r²SCAN predicts that the (001) surface plane of UMoC2 (space group Pnma) (16.5 Å thin film) has a specific surface energy of 3.08 J/m². HSE predicts that Ti4Ni2P3 (space group Amm2) has a DOS within ~0.4 eV of EF of 0.352 states/eV per atom. r2SCAN+rVV10 gives Zr3Co2In3 (space group P31m) a DOS within ~0.4 eV of EF of 0.545 states/eV per atom. MS1 predicts that Zn4N2HF (space group F222) has an energy of mixing ΔE_mix (reference states: Zn2NF and Zn2NH, both in space group I41/amd) of 10.07 meV atom⁻¹. r²SCAN predicts that Ca2LaPt2 (space group I4/mmm) has an average volume per atom of 25.6 Å³ per atom. HSE gives zinc on the zirconium site in AlB2-type zirconium diboride (site fraction 1/8) (remark: doubtful: it includes the strain energy of another functional's geometry) a substitution energy E_sub of 5.07 eV. HISS predicts that a neutral manganese vacancy in MnAu5Cu (space group P4/mmm) (periodic cell with 28 atoms) has a DOS within ~0.4 eV of EF of 0.184 states/eV per atom, a spin polarization near the Fermi level of 9.86 %, a total spin moment per cell of 14.78 Bohr magnetons and a highest spin magnetic moment among all atomic sites of 4.653 Bohr magnetons. mBEEF predicts that the (11-20) surface plane of SrRuOsO6 (space group P312) (10.5 Å thin film) (remark: doubtful) has a CBM depth below vacuum of 4.76 eV. r²SCAN gives the (110) surface plane of Ti4CO (space group I4_1md) (7.4 Å thin film) a specific surface energy of 2.81 J/m². r²SCAN gives the (100) surface plane of TaGeSb (space group P4/nmm) (5.6 Å thin film) a mean distance to the closest neighbouring atom of 2.706 Å, a distance between the top and bottom atomic planes of the slab of 3.932 Å and a shortest interatomic distance of 2.590 Å. r²SCAN predicts that the neutral indium self-interstitial in Zr2InS4 (space group P2/m) (periodic cell with 28 atoms) has a largest displacement magnitude among host-lattice atoms of 0.097 Å. GGA-PBEsol predicts that CaYPt2 (space group Fm-3m) has a DOS within ~0.2 eV of EF of 0.422 states/eV per atom and an average Fermi velocity of 8.268 10⁵ m/s. HSE gives the (100) surface plane of Cs2NiBr5 (space group I4mm) (18.8 Å thin film) (remark: doubtful: it includes the strain energy of another functional's geometry) a specific surface energy of 0.09 J/m². LDA gives the (10-10) surface of Ti6In2N (space group P-3m1) (5.1 Å film) (remark: doubtful: it includes the strain energy of another functional's geometry) a specific surface energy of 1.88 J/m². r²SCAN gives the (110) surface plane of CaLa4Y (space group P4/mmm) (10.4 Å thin film) a specific surface energy of 0.76 J/m². r²SCAN predicts that arsenic on the selenium site (site 3 of 3) in Mg4Zn4S5Se3 (space group P3m1) (site fraction 1/9) has an a-axis length of 3.965 Å, a c of 26.26 Å, an average distance from the dopant site to its 4 nearest neighbors of 2.561 Å and a volume change per atom of 0.150 %.